We ran r²SCAN on Rh4NbGe (P4/mmm, tetragonal) and found that its net magnetization is 0.00 μB per atom.
We ran r²SCAN+rVV10 on Sn3I4Br2 (Fdd2, orthorhombic) and found that its net magnetization is 0.00 μB per atom.
We ran r²SCAN on m-Nb12O29 (remark: the magnetic order is undecided) and found that its net magnetization is 0.03 μB per atom.
We ran r²SCAN on Ti2RbO4 (P-1, triclinic) and found that its net magnetization is 0.00 μB per atom.